Calculated properties

PBE predicts that MgZn2O3 (space group Imm2) (+2% biaxial strain parallel to (001)) has a longest Mg bond length in the first coordination shell of 1.995 Å and a strain along the (001) plane normal of -3.062 %.